Within DFT (LDA), Cs2PbPBr [Cmmm] is found to have a lowest ω_opt(Γ) (< 0 if imaginary) of 25.03 cm^-1.